Calculated properties

[DFT-r2SCAN] ordered La₂Cr₂Se₀.₅S₀.₅ (space group C2/m, monoclinic) (remark: not the ground state; doubtful): formation enthalpy = -0.38 eV per atom
[TM] MgYInCu (space group F4̄3m, cubic): formation enthalpy = -0.26 eV per atom
[PET-OMat-S (machine-learned potential)] W₂NbVTe₈ (space group Imm2, orthorhombic) (remark: doubtful: it includes the strain energy of another functional's geometry): formation enthalpy = -0.23 eV per atom
[LAK] InGa₅Sb₆ (space group P31m, trigonal) (remark: doubtful: it includes the strain energy of another functional's geometry): formation enthalpy = -0.26 eV per atom
[DFT-r2SCAN] ordered Mg₀.₈Zn₀.₂O (space group R3m, rhombohedral): formation enthalpy = -2.59 eV per atom
[PET-OMat-S (machine-learned potential)] AgCu₂Pt (space group I4̄m2, tetragonal): formation enthalpy = -0.02 eV per atom
[r2SCAN+rVV10] CdBeZn2O4 (space group I-42m): formation enthalpy = -1.85 eV per atom
[DFT-PBEsol] Pd2Ag3 (space group R-3m): formation enthalpy = -0.05 eV per atom
[DFT-r2SCAN] SrSbAs₂ (space group C2/m, monoclinic): formation enthalpy = -0.64 eV per atom
[DFT-r2SCAN] NaAlSe2 (space group R3m): formation enthalpy = -1.16 eV per atom
[WC] Cs₂PtF₄Cl₂ (space group I4/mmm, tetragonal): formation enthalpy = -2.13 eV per atom
[PET-OMat-S+D3(BJ) (machine-learned potential)] chalcopyrite CdSiAs₂ (space group I4̄2d, tetragonal): formation enthalpy = -0.06 eV per atom; vs measured: formation enthalpy -74.5 kJ/mol
[PET-MAD-S 1.6 (machine-learned potential)] FrAu3S2 (space group P-3m1): formation enthalpy = -0.56 eV per atom
[DFT-PBEsol] ordered AuAlS₁.₅Se₀.₅ (space group C2, monoclinic): formation enthalpy = -0.58 eV per atom
[DFT-r2SCAN] Ti₂PdAu (space group Fm3̄m, cubic): formation enthalpy = -0.38 eV per atom
[SG4] ordered Cd₀.₆Zn₀.₄S₀.₈Se₀.₂ (space group R3m, rhombohedral): formation enthalpy = -0.58 eV per atom